Computed values

lead sulfide (PbS) [Fm$\bar{3}$m, cubic], cell parameters taken from BaS by r2SCAN meta-GGA → electron band mass 0.22 m_0 [experimental value: unstrained PbS (halite, Fm-3m): electron mass = 0.16 m_e (density-of-states)]